DFT results

Compound & Case & Method & Remark & Result \\
\hline
bare Pt(111) & ordered monolayer of the phosphonic acid C6H7O3P (R-PO(OH)2 → RPO3H* + ½ H2, R = phenyl) & optB88-vdW on rev-vdW-DF2 geometries & this kind of calculation missed its lab check; at one density or more, includes a rearrangement of the surface & optimal packing density among 3.75, 4.28 and 5 (lowest energy per molecule) 5.00 molecules/nm² \\
pristine W(110) & ordered monolayer of the phosphonic acid C18H39O3P (R-PO(OH)2 → RPO3H* + ½ H2, R = octadecyl) & r²SCAN+rVV10 on rev-vdW-DF2 geometries & this kind of calculation missed its lab check & optimal packing density among 3.54, 4.04 and 4.72 (lowest energy per molecule) 4.72 molecules/nm² \\
adsorbate-free rutile-type GeO2(110) & ordered monolayer of the alcohol C18H38O (R-OH → RO* + H*, R = octadecyl, H* on a surface anion) & BEEF-vdW on rev-vdW-DF2 geometries & this kind of calculation missed its lab check; sensitive to the slab's thickness; at one density or more, protons moved, so the layer isn't quite the equation's product & optimal packing density among 2.8, 3.74 and 4.2 (lowest energy per molecule) 2.80 molecules/nm² \\
pristine Ag(111) & ordered monolayer of the sulfonic acid C12H26O3S (R-SO3H → RSO3* + ½ H2, R = dodecyl) & optB88-vdW on rev-vdW-DF2 geometries & this kind of calculation missed its lab check & optimal packing density among 3.47, 3.97 and 4.63 (lowest energy per molecule) 4.63 molecules/nm² \\
bare tetragonal SrTiO3(001), TiO2-ended & ordered monolayer of the carboxylic acid C9H18O2 (R-COOH → RCOO* + H*, R = octyl, H* on a surface anion) & rev-vdW-DF2 & this kind of calculation missed its lab check & grafting density that minimizes the energy per molecule (candidates 3.3 and 4.95) 3.30 molecules/nm² \\
clean monoclinic WO3(001) & ordered monolayer of the thiol C6HF5S (R-SH → RS* + H*, R = pentafluorophenyl, H* on a surface anion) & BEEF-vdW on rev-vdW-DF2 geometries & this kind of calculation missed its lab check; at one density or more, protons moved, so the layer isn't quite the equation's product & grafting density that minimizes the energy per molecule (candidates 1.84 and 3.69) 3.69 molecules/nm² \\
clean AlN(10-10) surface & ordered monolayer of the thiol C7H8S (R-SH → RS* + H*, R = benzyl, H* on a surface anion) & rev-vdW-DF2 & this kind of calculation missed its lab check & optimal packing density among 2.59, 3.24 and 4.32 (lowest energy per molecule) 2.59 molecules/nm² \\
pristine Ir(111) & ordered monolayer of the carboxylic acid C13H26O2 (R-COOH → RCOO* + ½ H2, R = dodecyl) & r²SCAN+rVV10 on rev-vdW-DF2 geometries & this kind of calculation missed its lab check & optimal packing density among 3.93, 4.49 and 5.24 (lowest energy per molecule) 4.49 molecules/nm² \\
clean wurtzite ZnO(10-10) & ordered monolayer of the carboxylic acid C5H10O2 (R-COOH → RCOO* + H*, R = butyl, H* on a surface anion) & rev-vdW-DF2 & this kind of calculation missed its lab check & optimal packing density among 2.98, 3.98 and 4.47 (lowest energy per molecule) 2.98 molecules/nm² \\
clean NiAl(110) surface & ordered monolayer of the phosphonic acid C4H11O3P (R-PO(OH)2 → RPO3H* + ½ H2, R = butyl) & r²SCAN+rVV10 on rev-vdW-DF2 geometries & this kind of calculation missed its lab check & grafting density that minimizes the energy per molecule (candidates 3.46 and 4.33) 4.33 molecules/nm² \\
clean RuO2(110) surface & ordered monolayer of the phosphonic acid C18H39O3P (R-PO(OH)2 → RPO3H* + H*, R = octadecyl, H* on a surface anion) & BEEF-vdW on rev-vdW-DF2 geometries & this kind of calculation missed its lab check; r2SCAN+rVV10's magnetism here may be an artefact; at one density or more, not every molecule is bonded to the surface; at one density or more, protons moved, so the layer isn't quite the equation's product; at one density or more, without spin, though the layer may be magnetic; at one density or more, a proton has passed between the heads, so the equation gives their average form & optimal packing density among 2.55, 3.4 and 5.1 (lowest energy per molecule) 2.55 molecules/nm² \\
adsorbate-free θ-phase TaN(0001) with Ta as the top layer & ordered monolayer of the phosphonic acid C18H39O3P (R-PO(OH)2 → RPO3H* + ½ H2, R = octadecyl) & r²SCAN+rVV10 on rev-vdW-DF2 geometries & this kind of calculation missed its lab check; at one density or more, a head's P has sunk onto the metal, so it's no plain phosphonate; at one density or more, a packing that reacted further is lower, so the layer may not last; at one density or more, a proton has passed between the heads, so the equation gives their average form & optimal packing density among 3.36, 3.84 and 4.48 (lowest energy per molecule) 3.84 molecules/nm² \\
clean RuAl(110) surface & ordered monolayer of the sulfonic acid C6H6O3S (R-SO3H → RSO3* + ½ H2, R = phenyl) & r²SCAN+rVV10 on rev-vdW-DF2 geometries & this kind of calculation missed its lab check; r2SCAN+rVV10's magnetism here may be an artefact; at one density or more, a ring has leant over, and binds through its carbons & grafting density that minimizes the energy per molecule (candidates 3.19 and 3.99) 3.19 molecules/nm² \\
bare Ta(110) & ordered monolayer of the phosphonic acid C11H26NO3P (R-PO(OH)2 → RPO3H* + ½ H2, R = 11-aminoundecyl) & BEEF-vdW on rev-vdW-DF2 geometries & this kind of calculation missed its lab check & optimal packing density among 3.72, 4.35 and 5.21 (lowest energy per molecule) 4.35 molecules/nm² \\
bare rutile TiO2(110) & ordered monolayer of the thiol C12H10S (R-SH → RS* + H*, R = biphenyl-4-yl, H* on a surface anion) & BEEF-vdW on rev-vdW-DF2 geometries & this kind of calculation missed its lab check; sensitive to the slab's thickness; at one density or more, not every molecule is bonded to the surface; at one density or more, protons moved, so the layer isn't quite the equation's product & optimal packing density among 2.61, 3.49 and 5.23 (lowest energy per molecule) 2.61 molecules/nm² \\